DFT results

zincblende silicon carbide, silver on the silicon site, 3C polytype, charge +1, spin 1, about C3v symmetry, nucleus: Si with 4 C at 1.87 to 1.89 Å, 3.76 Å from the atom with the most spin, mean of 3 alike by r2SCAN on HSE06 geometries (remark: the isotropic part lacks core polarization) => isotropic ²⁹Si hyperfine coupling a -2.76 MHz, axial ²⁹Si hyperfine coupling b (A∥ = a + 2b) -0.30 MHz
silicon, substitutional selenium atom adjacent to a substitutional boron atom, charge 0, spin 1/2, about Cs symmetry, nucleus: Si with 3 Si at 2.34 to 2.35 Å and 1 Se at 2.51 Å, 4.02 Å from the atom with the most spin by PBEsol on HSE06 geometries (remark: probably depends on the cell's size; the isotropic part lacks core polarization) => isotropic ²⁹Si hyperfine coupling a -13.5 MHz, axial ²⁹Si hyperfine coupling b (A∥ = a + 2b) -8.39 MHz